{"formula": "Al6Cu2CoRh", "sg": "P3m1", "xc": "HSEsol", "average DOS within approximately ±0.4 eV of the Fermi level [states/eV per atom]": 0.249}
{"formula": "Ba2Sc2Au2TeSe5", "sg": "Pm", "xc": "PET-MAD-S 1.6 (machine-learned potential)", "ΔHf [eV per atom]": -1.56}